{"formula": "amorphous SiO2 with a methylated surface, used as a model of SiOCH, having 2.8 Si-CH3 and 1.4 OH per square nanometer", "case": "pyridine adsorbed, 1.45 nm² cell", "xc": "r²SCAN+rVV10", "remark": "one patch of a glass that a learned potential made; the slab may have a lower form", "dipole moment change per cell upon adsorption (positive end outward = positive) [e Å]": 0.23, "adsorption-energy ZPE correction [eV]": 0.04, "ΔS_ads (harmonic, 250 °C, 1 bar) [J/(mol K)]": -160}
{"formula": "aqueous cleavage of the Si-O bond of Si(OH)3-OB(OH)3⁻ (a cluster model of borosilicate glass) by F⁻", "case": "3 further explicit waters, etchant at 1 mol/L, associative path", "xc": "B3LYP-D4/C-PCM", "remark": "this method missed its lab check; continuum solvation is poor at so high a charge", "G(top) − G(bottom) at 25 °C for the two points that set the ωB97M-V barrier [kJ/mol]": 92.0}
{"formula": "AlMe2Cl adsorbed on GaN(10-10), with one F on each top Ga and one H on each top N", "case": "coverage 1.01 per nm², intact", "xc": "r²SCAN+rVV10", "remark": "at best metastable, as a reacted form is lower in r2SCAN+rVV10", "E_def,surf [eV]": 0.19, "adsorbate deformation energy [eV]": 0.32, "interaction energy of the deformed adsorbate and surface [eV]": -1.91, "nonlocal dispersion contribution to the adsorption energy [eV]": -0.37}
{"formula": "Ge", "sg": "#227", "case": "interstitial Li at the extrinsic stacking fault on (111), charge +1", "xc": "PBEsol on rescaled r²SCAN geometries (VASP)", "remark": "not checked against measurements", "ΔE_seg (most stable site in or adjacent to the fault, < 0 if bound) [eV]": -0.101}
{"formula": "loss of Cl⁻ from GeH2Cl on gas-phase electron attachment to leave neutral GeH2", "xc": "r²SCAN-D4//ωB97X-D3(BJ)", "remark": "not checked against measurements", "thermochemical onset at 0 K [eV]": -0.30}
{"formula": "Sr-Pt-In compound SrPtIn", "sg": "#62", "case": "r2SCAN structure, axes b < a < c", "xc": "r²SCAN", "Sharvin conductance per unit area through the (001) plane [×10¹⁵ S/m²]": 0.311, "Sharvin conductance per unit area through the (100) plane [×10¹⁵ S/m²]": 0.341, "Sharvin conductance per unit area through the (010) plane [×10¹⁵ S/m²]": 0.500, "Sharvin conductance per unit area through the (110) plane [×10¹⁵ S/m²]": 0.485, "Sharvin conductance per unit area through the (101) plane [×10¹⁵ S/m²]": 0.329, "Sharvin conductance per unit area through the (011) plane [×10¹⁵ S/m²]": 0.465}
{"formula": "HfO2", "sg": "Pca21", "case": "interstitial Be, in the lowest form on its migration path", "xc": "GGA-PBEsol", "remark": "not checked against measurements", "Ω_rel for q = +2 with EF at the valence-band maximum [Å^3]": 3.7, "relaxation volume ΔV_rel of the +2 charge state, Fermi energy at the conduction band edge [Å^3]": 7.4}
{"formula": "Cu (111), bare", "case": "reaction RuO4 → RuO3* + O* at a full inhibitor layer of butylphosphonic acid (bound by BuPO3H2 → PC4H10O3* + ½ H2; 5.4 per nm²), less one molecule per cell,, 1.48 nm² cell", "xc": "rev-vdW-DF2//r²SCAN+rVV10", "remark": "not checked against measurements; from a constrained structure, not a true saddle; the inhibitors move aside, over an unknown barrier; the reference layer relaxed to a lower form; the top may be a constrained point on the way into the layer", "apparent barrier (transition state vs. separated reactants) [eV]": 0.17, "shift of the transition-state energy by the inhibitor, inhibited less uninhibited surface, each at its best site [eV]": 1.97}
{"formula": "amorphous In-Ga-Zn-O (In:Ga:Zn = 4:2:3)", "case": "H atom (neighbours In at 1.87 Å (which has 5 O), In at 2.08 Å (4 O), Zn at 2.17 Å (4 O); nearest O at 2.56 and 2.69 Å) at an O vacancy holding two H (charge 0; as two H on metals; the missing O was bonded to 3 In; nearest metals In at 1.9 Å, In at 2.2 Å, In at 2.3 Å, Zn at 2.9 Å and Zn at 3.2 Å)", "xc": "LAK on r²SCAN geometries", "remark": "such values missed their lab check, which had only other elements; a learned potential made the glass", "²H QCC (C_Q) [MHz]": 0.045, "quadrupolar asymmetry parameter ηQ": 0.64}
{"formula": "substitutional La at the Hf site in amorphous HfO2 between two Ru(0001) electrodes", "case": "9.4 Å from the electrode's outer plane at interface 2, in the amorphous HfO2, at a site bonded to 7 O, 10.5×10¹³ per cm²", "xc": "HSE06", "remark": "one site in one model; run without spin", "charge state at the electrode Fermi level [e]": -1, "number of electrons the electrode gains from the defect, from Bader analysis": -0.40, "closest-neighbor bond length of the La atom, to O [angstrom]": 2.36, "Bader effective charge of the La atom (negative = electrons gained) [e]": 2.24}
{"formula": "(0001)-oriented beta-Si3N4 with surface concentrations of 6.0 NH2/nm2 and 6.0 NH/nm2", "case": "reaction N-H* + SiH3(NMe2) → N-SiH3* + HNMe2 (first ligand exchange), 1.50 nm² cell", "xc": "transition-state theory on HSE06-D3(BJ)//r²SCAN+rVV10 with a CCSD(T) cluster correction", "remark": "r2SCAN+rVV10 missed its lab check on barriers", "log10 k for the surface reaction of the adsorbed reactant (k in s⁻¹, 300 °C)": 1.6, "log10 k for the surface reaction of the adsorbed reactant (k in s⁻¹, 400 °C)": 3.1}
{"formula": "antipolar orthorhombic (Pbca) Hf0.5Zr0.5O2 with La on 6.25% of the cation sites, Ti on 3.12% of the cation sites and compensating vacancies on 1.56% of the O sites", "case": "stress-free, one quasi-random Zr15Hf14La2TiO63 cell", "xc": "r²SCAN+rVV10", "cell volume normalized per cation site [Å^3]": 33.79}
{"formula": "hexagonal La2O3", "sg": "P-3m1", "case": "Al on La's site, net spin 1 μB at charge +1 and 0 μB at charge 0", "xc": "HSE06", "remark": "such energies were too low in their lab check", "photon energy of vertical emission on electron capture at charge +1, if radiative [eV]": 3.35}
{"formula": "Cl-atom loss on electron ionization of gaseous NbF4Cl (products: NbF4⁺ + Cl + 2 e⁻)", "xc": "PBE0-D3(BJ)//ωB97X-D3(BJ)", "remark": "not checked against measurements", "thermochemical onset at 0 K [eV]": 11.78}
{"formula": "arsenic–molybdenum neutral-atom pair in isolation", "case": "lowest electronic state found, spin-unrestricted", "xc": "scalar-relativistic r²SCAN", "S² expectation value at an internuclear distance of 0.7 Å": 0.75, "S² expectation value at an internuclear distance of 0.8 Å": 0.75, "S² expectation value at an internuclear distance of 0.9 Å": 0.75, "S² expectation value at an internuclear distance of 1 Å": 0.75, "S² expectation value at an internuclear distance of 1.1 Å": 0.75, "S² expectation value at an internuclear distance of 1.2 Å": 0.75}
{"formula": "CHCHCCH adsorbed on Ir(211)", "xc": "rev-vdW-DF2", "shortest C–Ir bond length between adsorbate and surface [angstrom]": 2.03, "intra-adsorbate C–H bond length [angstrom]": 1.10, "r_max(C–C), adsorbate-internal bonds [angstrom]": 1.48}